An N atom (in C4H12N2Sn; bonded to 2 C and Sn; N-C 1.44 to 1.45 Å, N-Sn 2.02 Å) of reacted Sn(NMe2)4 (split into C4H12Cl2N2Sn (with Cl2 from the slab, with no bond to the surface) and 2 × C2H6N (on Si)) on Si(100)-(2×1), with one Cl on each dimer atom (coverage 0.85 per nm²) was studied in HSE06 ΔSCF on r2SCAN+rVV10 geometries (remark: not checked against measurements; other products may be lower), where its shift in N 1s binding energy from that of N bonded to 2 C and Sn in tetrakis(dimethylamido)tin(IV) vapour equals 0.14 eV.

Within rev-vdW-DF2, the loss of one H atom from adsorbed NH2N to the Ru(0001) surface, leaving NHN* and H* (remark: not checked against measurements) is found to have a ΔE_r (each adsorbed species calculated separately) of 0.01 eV.

Within HSE06 on r2SCAN+rVV10 geometries, V_O point defect at the 180° DW on (100) in o-Hf0.5Zr0.5O2 (Pca2_1) (with the tetragonal pattern reversed and the polar layers in register, cations ordered in planes that alternate along c, charge +2, defect at (0.25, 0.25, 0.25) of the non-polar parent's cell, 4-fold O site, one defect per 51 Å² of wall, wall moving with oxygen crossing the cation plane) (remark: not checked against measurements) is found to have a pristine-wall migration barrier for the same area of wall of 0.106 eV.

Within optB88-vdW//rev-vdW-DF2, the reaction CH* → C* + H* on Si-terminated hexagonal MoSi2(10-11) (remark: not checked against measurements) is found to have a ΔE_r (each adsorbed species calculated separately) of 0.15 eV.

h-BN-like bulk Al0.75Sc0.25N (layers kept flat) with 12.5% of the cations replaced by Mg and 4.17% of the N atoms removed for charge compensation (stress-free, Al30Sc12Mg6N46 SQS supercell, one configuration) was studied in r2SCAN+rVV10 (remark: not checked against measurements), where its energy relative to the wurtzite-type (B4) structure equals 43.1 meV per formula unit.

Within transition-state theory on r2SCAN+rVV10, bis(ethylcyclopentadienyl)ruthenium adsorbed on amorphous Si3N4 with surface densities of 4.3 NH2 and 4.3 NH per nm² (slab cell with a surface area of 1.16 nm²) (remark: not checked against measurements; crowded by its periodic images; one patch of a glass that a learned potential made; the slab has a lower form) is found to have an Arrhenius activation energy of molecular desorption at 250 °C of 0.81 eV, a log10 of the attempt frequency for molecular desorption in s⁻¹ at 250 °C of 17.6, a lg(k_des/s⁻¹), molecular desorption, T = 150 °C of 8.0, a lg(k_des/s⁻¹), molecular desorption, T = 250 °C of 9.8, a lg(k_des/s⁻¹), molecular desorption, T = 350 °C of 11.0 and a lg(k_des/s⁻¹), molecular desorption, T = 450 °C of 11.9.

An inhibitor layer of acetic acid (bound by AcOH + OH* → C2H3O2* + H2O) on amorphous TiO2 film surface with an areal OH density of 4.1/nm² (slab cell with a surface area of 1.46 nm²) was studied in r2SCAN+rVV10 (remark: this method missed its lab check on layers' densities and losses; one patch of a glass that a learned potential made), where its differential reaction energy per molecule between coverages of 0 and 0.7 nm⁻² equals -0.78 eV, its differential reaction energy per molecule between coverages of 0.7 and 1.4 nm⁻² equals -0.39 eV, its differential reaction energy per molecule between coverages of 1.4 and 2 nm⁻² equals -0.17 eV, its differential reaction energy per molecule between coverages of 2 and 2.7 nm⁻² equals -0.20 eV, its differential reaction energy per molecule between coverages of 2.7 and 3.4 nm⁻² equals -0.12 eV and its differential reaction energy per molecule between coverages of 3.4 and 4.1 nm⁻² equals 0.03 eV.

MoSi2-type Ti2Zn (r2SCAN-relaxed structure) was studied in LAK + Boltzmann transport with a constant relaxation time (remark: the same calculation in r2SCAN missed its lab check on Hall coefficients for a constant mean free path), where its normal Hall coefficient at 295 K (low field along a, negative for n-type conduction) equals -1.03 ×10⁻¹⁰ m³/C, its low-field ordinary R_H (295 K, H ∥ c) equals -0.560 ×10⁻¹⁰ m³/C and its directional mean of the ordinary Hall coefficient for ω_cτ ≪ 1 at 295 K (R_H < 0 for electrons) equals -0.873 ×10⁻¹⁰ m³/C.

gaseous WF5(OSiMe3) (name: pentafluoro(trimethylsiloxo)tungsten) was studied in binary-encounter-Bethe (BEB) theory on Hartree-Fock orbitals with an ωB97M-V threshold (remark: not checked against measurements; Hartree-Fock's electronic state may differ from DFT's), where its Maxwellian electron-impact ionization rate coefficient at T_e = 2 eV equals 1.3e-16 m³/s, its Maxwellian electron-impact ionization rate coefficient at T_e = 3 eV equals 1.5e-15 m³/s, its Maxwellian electron-impact ionization rate coefficient at T_e = 5 eV equals 1.4e-14 m³/s and its Maxwellian electron-impact ionization rate coefficient at T_e = 10 eV equals 9.4e-14 m³/s.

the polar Pca2₁ phase of HfO2 with 6.25 cat.% Bi and compensating vacancies on 1.56% of O sites (stress-free, Hf30Bi2O63 SQS supercell, one configuration) was studied in DFT (PBEsol) (remark: not checked against measurements), where its one third of the trace of the optical dielectric tensor equals 5.26.

Within HSE06 hybrid DFT, N_O-Cu_Zn in wurtzite OZn [P63mc, #186] (charge 0, spin 1, about C1 symmetry, nucleus: Zn with 3 O at 1.96 Å and 1 N at 2.06 Å, 3.16 Å from the atom with the most spin) (remark: the isotropic part lacks core polarization) is found to have a principal component of A(⁶⁷Zn) with the smallest absolute value of 0.05 MHz, an intermediate-magnitude principal value of the ⁶⁷Zn hyperfine tensor of -0.63 MHz and a ⁶⁷Zn HFC tensor eigenvalue of greatest magnitude of 12.5 MHz.

Within RPBE ΔSCF on r2SCAN+rVV10 geometries, an O atom (bonded to O, and to Ru of the surface; one of 2 alike) of intact adsorbed O2 on bare RuAl(110) surface (surface coverage 1.00 nm⁻²) (remark: its lab check passed, but had no case like this; at best metastable, as a reacted form is lower) is found to have an O 1s BE (vs. E_F, one-point calibration to experiment) of 530.96 eV.

Within r2SCAN+rVV10, wurtzite AlN with Ga on 16.7% of the cation sites and La on 16.7% of the cation sites (stress-free, one quasi-random Al32Ga8La8N48 cell) is found to have a mass density of 4.631 g/cc, an effective polar phonon frequency normal to the c axis of 499 cm⁻¹ and an effective IR-active phonon frequency for E ∥ c of 462 cm⁻¹.

A Zn atom (bonded to 4 O and 1 H; to 4 O without the defect; 1.77 Å from the defect) at interstitial H (charge -1; as H on metal; nearest metals Ga at 1.7 Å, Zn at 1.8 Å, Ga at 2.2 Å, Ga at 2.6 Å and In at 3.5 Å) in amorphous InGaZnO_x (In/Ga/Zn molar ratio 1/3/6) was studied in r2SCAN meta-GGA (remark: not checked against measurements; a learned potential made the glass; usually not the lowest form at this charge; without the cell's charged background, about 0.2 eV higher per unit of positive charge; with the core hole its sign may differ), where its initial-state ΔBE(Zn 1s) vs. the Zn mean in the defect-free film equals 0.08 eV and its initial-state Zn 1s core-level binding energy shift relative to the same atom in the defect-free structure equals -0.10 eV.

Within r2SCAN meta-GGA, a free-standing 0.77 nm thick (100) film of NiSi [Pnma] (12 atomic layers, both faces Si-terminated and cut 0.87 Å above the next Ni layer, with 5.4 Cl atoms/nm² adsorbed in an ordered layer on the top face) (remark: not checked against measurements) is found to have an E_ads per Cl atom (vs. ½ Cl2, negative = exothermic, ZPE excluded) of -2.33 eV.

Within ωB97M(2)//PBE0-D3(BJ), the gas-phase reaction SiMe2F2 → SiMeF2 + Me is found to have a BDE at 298 K of 415.1 kJ mol⁻¹.

A Ga atom (bonded to 4 O at 1.83 to 1.88 Å) in amorphous InGaZnO4 of low density (5.53 g/cm³) (defect-free, quenched sample 3) was studied in r2SCAN meta-GGA (remark: such values missed their lab check; a learned potential made the glass; the sign means little, as η is near 1), where its quadrupole interaction constant C_Q of the ⁷¹Ga nucleus equals 12.1 MHz and its asymmetry η_Q of the quadrupole coupling tensor equals 0.99.

Within ωB97X-D3(BJ), SiH2I2 + CH3OH → SiHI2OCH3 + H2 (gas-phase protonolysis) is found to have a 298 K reaction entropy at 1 bar of -42.4 J/(mol K) and a ZPE correction to ΔH_rxn of -16.6 kJ mol⁻¹.

Within PBE0-D3(BJ)/SMD//B3LYP-D4, the aqueous reaction CH3C(O)OOH + GeH2(OH)(SiH3) → CH3COOH + GeH(OH)2(SiH3) (undissociated molecules at 1 mol/L in pure water, no explicit solvent) (remark: checked against only a few measurements) is found to have a ΔG at 25 °C of -370.8 kJ mol⁻¹.

Within HISS, O interstitial in 2:3:1 (In:Ga:Zn) amorphous In-Ga-Zn oxide (site forming a peroxide O–O dimer in charge state 0, first O bound to In (2.10 Å) and In (2.13 Å), second to Ga (1.91 Å) and In (2.33 Å)) (remark: a learned potential made the glass; not checked against measurements, and a related check on crystals missed; a single hole may be bound too weakly; one site in one model; a lower form of another sort isn't counted) is found to have a (-1/0) defect level below the bottom of the conduction band of 0.68 eV, a (-2/-1) defect level below the bottom of the conduction band of 2.02 eV, a (-1/0) defect level above the top of the valence band of 3.03 eV and a (-2/-1) defect level above the top of the valence band of 1.69 eV.

Within r2SCAN+rVV10, pseudomorphic V on Zn(0001) (3 monolayers) is found to have a Φ of 5.03 eV, a d_min(first layer–Zn_sub) of 2.70 Å, a first-layer Bader charge per atom of 0.15 e, a magnitude of the Hirshfeld spin population N↑ − N↓ per atom in the top layer of 0.73 μ_B and a d-band center of the top layer relative to the Fermi level of 0.71 eV.

Within scalar-relativistic r2SCAN, a single gas-phase pair of neutral Mn and Re atoms (lowest-lying state found, measured from the free-atom dissociation limit) (remark: not checked against measurements; lacks spin-orbit coupling, which matters here) is found to have an interaction energy at a separation of 1.6 Å of 2.619 eV, an interaction energy at a separation of 1.8 Å of 0.061 eV, an interaction energy at a separation of 2 Å of -0.608 eV and an interaction energy at a separation of 2.2 Å of -1.038 eV.

Within ωB97M-V//ωB97X-D3(BJ), the gas-phase dissociative ionization e⁻ + InMe(NHMe) → InMe⁺ + NHMe + 2 e⁻ (remark: not checked against measurements) is found to have a thermochemical threshold E_th(0 K) of 8.71 eV.

Within RPA@r2SCAN on r2SCAN+rVV10 geometries, orthorhombic Pca2₁ HfO2 (on a (001) polar-phase template at -1% epitaxial strain, each phase in its own minimum-energy orientation) (remark: not checked against measurements) is found to have an energy above the polar Pca2_1 film of 0.0 meV per formula unit.